compound; symmetry; method; result
Fr2PoBr6; No. 225; r²SCAN+rVV10; "mean Bader charge on francium atoms 0.87 e; mean Bader charge on polonium atoms 1.64 e; mean Bader charge on bromine atoms -0.56 e"
Sc6Au5; Immm; r2SCAN; "mean Bader charge on scandium atoms 1.61 e; mean Bader charge on gold atoms -1.93 e"
Ta6Fe5Ni; No. 71; r2SCAN; "mean Bader charge on tantalum atoms 0.84 e; mean Bader charge on iron atoms -0.82 e; mean Bader charge on nickel atoms -0.97 e"
Ba2ScGaSe5; Cmc21; r²SCAN+rVV10; "mean Bader charge on barium atoms 1.45 e; mean Bader charge on scandium atoms 1.81 e; mean Bader charge on gallium atoms 1.05 e; mean Bader charge on selenium atoms -1.15 e"
Sr3W2O9; No. 167; r2SCAN; "mean Bader charge on strontium atoms 1.68 e; mean Bader charge on tungsten atoms 3.02 e; mean Bader charge on oxygen atoms -1.23 e"
YPtCuGa2; P4/nmm; r2SCAN; "mean Bader charge on yttrium atoms 1.82 e; mean Bader charge on platinum atoms -1.69 e; mean Bader charge on copper atoms -0.45 e; mean Bader charge on gallium atoms 0.17 e"
Ba2Mn2Bi2O; P63/mmc; r²SCAN+rVV10; "mean Bader charge on barium atoms 1.34 e; mean Bader charge on manganese atoms 0.78 e; mean Bader charge on bismuth atoms -1.43 e; mean Bader charge on oxygen atoms -1.39 e"
Na4CeO4; C2/m; r2SCAN; "mean Bader charge on sodium atoms 0.85 e; mean Bader charge on cerium atoms 2.24 e; mean Bader charge on oxygen atoms -1.41 e"
Sc3MnPt4; No. 123; r2SCAN; "mean Bader charge on scandium atoms 1.69 e; mean Bader charge on manganese atoms 0.97 e; mean Bader charge on platinum atoms -1.51 e"
Ag8ZnGa2; No. 12; r2SCAN; "mean Bader charge on silver atoms -0.10 e; mean Bader charge on zinc atoms 0.33 e; mean Bader charge on gallium atoms 0.24 e"
CaWB4; Pbam; r2SCAN; "mean Bader charge on calcium atoms 1.36 e; mean Bader charge on tungsten atoms 0.97 e; mean Bader charge on boron atoms -0.58 e"
HfRh6Sb; No. 123; r2SCAN; "mean Bader charge on hafnium atoms 1.80 e; mean Bader charge on rhodium atoms -0.42 e; mean Bader charge on antimony atoms 0.73 e"
W5Mo6Cr; Immm; r2SCAN; "mean Bader charge on tungsten atoms -0.11 e; mean Bader charge on molybdenum atoms 0.03 e; mean Bader charge on chromium atoms 0.37 e"
CrPt9Sn2; P4/mmm; r2SCAN; "mean Bader charge on chromium atoms 1.19 e; mean Bader charge on platinum atoms -0.41 e; mean Bader charge on tin atoms 1.24 e"
LaMg4Ga2; No. 136; r2SCAN; "mean Bader charge on lanthanum atoms 1.37 e; mean Bader charge on magnesium atoms 1.18 e; mean Bader charge on gallium atoms -3.05 e"
InSe3; P1; r²SCAN+rVV10; "mean Bader charge on indium atoms 1.10 e; mean Bader charge on selenium atoms -0.37 e"